Q: What does DD-PBE0 on HSE06 geometries give for substitutional Au on the Si site (Au_{Si}) in 4H-SiC (4H polytype, charge -2, spin 1/2, on the hexagonal site of Si, about Cs symmetry, nucleus: Si with 4 C at 1.80 to 1.90 Å, 3.12 Å from the atom with the most spin, mean of 2 alike) (remark: the isotropic part lacks core polarization)?
A: The Fermi-contact hyperfine coupling a for silicon-29 is -10.1 MHz and the anisotropic ²⁹Si hyperfine constant b (A∥ = a + 2b) is -0.76 MHz.